First-principles data

Within r²SCAN+rVV10, a film of tetragonal BaS3(001) on cubic BeS(100) is found to have a W_sep of 1.25 J m⁻², a minimum distance across the interface d_min of 2.12 Å and an interfacial dipole of -1.12 eV. hexagonal CaIn2P2(0001) on orthorhombic Cs2S3(110) was studied in r²SCAN+rVV10 with HSE06 band edges, where its valence-band edge of CaIn2P2 above that of Cs2S3 equals 1.22 eV and its conduction-band edge of CaIn2P2 above that of Cs2S3 equals -0.05 eV. a film of trigonal Ta2C(01-11) on orthorhombic Te2SO7(110) was studied in r²SCAN+rVV10, where its minimum distance across the interface d_min equals 1.99 Å and its interfacial dipole equals 0.03 eV. Within r²SCAN+rVV10 with HSE06 band edges, I4/mmm Sr3Ti2O7(001) on P-4m2 Ga2AsP(001) [zincblende (100)] is found to have a valence-band edge of Sr3Ti2O7 above that of Ga2AsP of -2.67 eV and a conduction-band edge of Sr3Ti2O7 above that of Ga2AsP of -0.98 eV. Within r²SCAN+rVV10, a film of monoclinic La2SiO5(100) on fcc Cu(110) (remark: this method missed its lab check) is found to have a static relative permittivity of the film normal to the interface of 13.3. Within r²SCAN+rVV10, Fm-3m BaF2(111) on I41/amd Mo2N(100) (remark: an idealized interface; this method failed its lab check) is found to have a frozen-ion inverse interfacial capacitance of -0.8 m²/F and an added EOT (electronic response only) of -0.3 Å. Within a dielectric-dependent hybrid + SOC, KTa0.5Nb0.5O3/Y0.5Bi0.5ScO3 on KTa0.5Nb0.5O3(001) is found to have a valence-band edge of KTa0.5Nb0.5O3 above that of Y0.5Bi0.5ScO3 of -0.806 eV, a theoretical bandgap of KTa0.5Nb0.5O3 of 3.288 eV and a theoretical bandgap of Y0.5Bi0.5ScO3 of 4.199 eV. a ZrNi3/Ge(111) Schottky junction was studied in r2SCAN, where its interface energy E_int equals 0.64 J m⁻². the interface of CaHfO3 with K0.5Ag0.5SbO3, strained to SrTiO3 (001) was studied in a dielectric-dependent hybrid + SOC, where its valence-band edge of CaHfO3 above that of K0.5Ag0.5SbO3 equals -0.729 eV, its theoretical bandgap of CaHfO3 equals 6.712 eV and its theoretical bandgap of K0.5Ag0.5SbO3 equals 1.165 eV. the interface of InGaN (In fraction 0.25) with GaN, strained to GaN (0001) was studied in HSE06 + SOC (remark: this method failed a lab check: barrier for holes), where its valence-band edge of In0.25Ga0.75N above that of GaN equals 0.271 eV. substitutional Sb on the Si site at the TiSi(101)/Si(001) interface (incorporated dose: 1.69x10^14 at/cm2) was studied in r2SCAN (remark: a nearly equal site gives another shift; an idealized interface; this method failed its lab check), where its energy of segregation from the silicon interior to the interface equals -0.76 eV, its segregation energy from bulk TiSi equals -1.34 eV, its dopant energy difference (TiSi interior minus Si interior) equals 0.58 eV and its ΔΦBn (doped − undoped) equals -0.34 eV. Within r²SCAN+rVV10, the Mo(110)–MoN(0001) interface is found to have a W_sep of 4.98 J m⁻², a W_adh (upper limit 2 × metal surface energy) of 4.98 J m⁻², a wetting angle of 61 ° and an interfacial separation of 0.98 Å. Within r²SCAN+rVV10 with HSE06 band edges, the V(110)–LaScO3(100) interface is found to have an n-type Schottky barrier height of 1.27 eV. Within r²SCAN+rVV10, a film of cubic TaN(100) on tetragonal K2UO4(001) (remark: this method failed a lab check: work of separation) is found to have a W_sep of 1.05 J m⁻². Within r²SCAN+rVV10 with HSE06 band edges, zinc-blende BN(110) on rhombohedral GeSb2Te4(0001) is found to have a valence-band edge of BN above that of GeSb2Te4 of -3.20 eV. Within r²SCAN+rVV10, a film of cubic ZrO2(111) (distorted by relaxation) on cubic TaC(100) (remark: it rests on a soft mode; an idealized interface; this method failed its lab check) is found to have a relaxed-ion interfacial 1/C of -0.1 m²/F and a relaxed-ion equivalent oxide thickness change ΔEOT of 0.0 Å. Within r2SCAN, RhSi on Si(111), with segregated S is found to have an interface energy E_int of 0.89 J m⁻². an anti-ThCr2Si2-type Gd2BiO2(001) contact on ε-GaSe(0001) was studied in r²SCAN+rVV10 with HSE06 band edges (remark: this method failed a lab check: a barrier's change between two metals on one substrate; 4f levels left out), where its n-type Schottky barrier height equals 0.78 eV and its p-type Schottky barrier height equals 1.00 eV. Within r2SCAN, a TiCu2Al/4H-SiC(000-1) Schottky junction is found to have an interface energy E_int of 1.80 J m⁻². RuSb on β-Ga2O3(100) was studied in r²SCAN with HSE06 band edges (remark: this method failed its lab check), where its n-type Schottky barrier height equals 1.02 eV and its p-type Schottky barrier height equals 3.16 eV. interfacial Al occupying an Ga-or-In site in the TiN(001)/In0.5Ga0.5As(001) contact (incorporated dose: 1.44x10^14 at/cm2) was studied in HSE06 (remark: the Fermi level reaches a band edge; an idealized interface; the same calculation in r2SCAN failed its lab check on Si and Ge), where its n-type SBH equals -0.23 eV and its valence-band Schottky barrier equals 0.86 eV. C2/m Zn2V2O7(110) on P63/mmc WS2(0001) was studied in r²SCAN+rVV10 with HSE06 band edges, where its valence-band edge of Zn2V2O7 above that of WS2 equals -2.72 eV and its conduction-band edge of Zn2V2O7 above that of WS2 equals -0.77 eV. the HfSiO4/crystalline Mo interface, with 7 O/nm² at the interface was studied in r2SCAN (remark: a learned potential made the glass; this method failed its lab check), where its gate electrode EWF equals 5.029 eV. a Ta/F-terminated diamond(111) Schottky junction was studied in r2SCAN, where its interface energy E_int equals -3.07 J m⁻². the Rh(111)–NiGe(011) interface was studied in r²SCAN+rVV10, where its interfacial separation equals 1.82 Å. Within r²SCAN+rVV10 with HSE06 band edges, the Ni(001)–LaAlO3(10−10) interface is found to have an n-type Schottky barrier height of 2.08 eV. Within r²SCAN+rVV10 with HSE06 band edges, a cubic TmAu(110) contact on cubic CrN(100) (remark: this method failed a lab check: a barrier's change between two metals on one substrate; 4f levels left out) is found to have an n-type Schottky barrier height of 0.59 eV and a p-type Schottky barrier height of 1.03 eV. Within r²SCAN+rVV10 with HSE06 band edges, mullite-type Bi2Al4O9(100) on tetragonal Bi2O2Se(103) is found to have a valence-band edge of Bi2Al4O9 above that of Bi2O2Se of -0.99 eV. a film of L12 Ni3Si(110) on cubic Sc2O3(110) was studied in r²SCAN+rVV10 (remark: this method failed a lab check: work of separation), where its W_sep equals 2.39 J m⁻². Within r²SCAN+rVV10, the Cu(111)–NaTaO3(001) interface is found to have an interfacial separation of 1.84 Å. Within r²SCAN+rVV10, a film of monoclinic YNbO4(010) on monoclinic B4C(010) is found to have a minimum distance across the interface d_min of 1.42 Å and an interfacial dipole of -0.32 eV. Within r²SCAN+rVV10, the La(111)–ScN(001) interface is found to have an interfacial separation of 2.59 Å.